First-principles data

According to DFT-PBEsol, a Ga interstitial (Ga_i) in zinc-blende SZn (lowest-energy structure on the migration pathway) (remark: a rival form or path lies close; not checked against measurements) has a V_rel (q = +3, E_F = VBM) of 29.7 Å³ and a relaxation volume ΔV_rel of the +3 charge state, Fermi energy at the conduction band edge of 56.0 Å³.